Calculated properties

With r2SCAN, we obtain for the (110) tetragonal Ba8Hf3Ta4O24 surface [I4/mmm, tetragonal] a surface energy σ of 1.18 J m⁻². Calculations on the (001) orthorhombic Er3ZnN surface [Pnma, orthorhombic] with r2SCAN yield an E_vac − E_F of 2.60 eV. With r2SCAN, we obtain for rhombohedral Mg2Ni4Ir9Cu5 [R3m, rhombohedral] a ΔH_f of 0.04 eV atom⁻¹. Calculations on monoclinic Y9Co8Ga2Al5 [Pm, monoclinic] with r2SCAN yield a ρ_calc of 5.65 g/cm³, an energy relative to the most stable decomposition products of 76 meV/atom, a cohesive energy per atom of 4.43 eV atom⁻¹ and a total DOS at the Fermi energy of 0.53 per eV per atom. With r2SCAN, we obtain for rhombohedral Li2BaMg2SiTe2 [R-3m, rhombohedral] a net magnetic moment μ of 0.00 Bohr magnetons per atom. With r2SCAN, we obtain for the (112) surface of D022 TaPt3 [I4/mmm] (slab: large) an adsorption energy E_ads of C at the r2SCAN level of 2.58 eV, an adsorption energy E_ads of O at the r2SCAN level of -0.91 eV and an E_ads(C) − E_ads(O) (r2SCAN) of 3.49 eV. Calculations on the (001) surface of Fe4CoAl [P4/mmm] with r2SCAN yield a surface energy σ of 2.04 J m⁻². Calculations on CoAlTe [C2/m] with r2SCAN+rVV10 yield a ρ_calc of 5.34 g/cm³, an energy relative to the most stable decomposition products of 331 meV/atom and a cohesive energy per atom of 3.85 eV atom⁻¹. Calculations on tetragonal Ba4Sc2Ti2O11 [P4/mmm, tetragonal] with r2SCAN yield a volume of 14.1 Å3/atom. Calculations on NaBaB5O9 [P21/c] with r2SCAN yield a depth of the in-gap state of the self-trapped hole of 2.58 eV and a self-trapping energy for holes of 1.24 eV. With r2SCAN+rVV10, we obtain for CuTe [P-3m1] a bulk modulus K of 33 GPa. With r2SCAN+U, we obtain for hexagonal WO3 [P6mm, hexagonal] a ΔH_f of -2.18 eV atom⁻¹. When WO3 (P21/c) is measured, the formation enthalpy is -2.179 eV/atom (298 K). With PBEsol, we obtain for hexagonal HfVAlC [P63mc, hexagonal] a G of 115 GPa and a Young's modulus of elasticity of 278 GPa. With PBE0, we obtain for triclinic Tl11AuPa4F32 [P1, triclinic] a net magnetic moment μ of 0.00 Bohr magnetons per atom. Calculations on hexagonal ZrReSi [P-62m, hexagonal] with r2SCAN yield a bulk modulus K of 221 GPa. Calculations on trigonal ordered Cs0.5Rb0.5SnP [P3m1, trigonal] with r2SCAN yield a ρ_calc of 4.39 g/cm³, an energy relative to the most stable decomposition products of 18 meV/atom and a cohesive energy per atom of 2.88 eV atom⁻¹.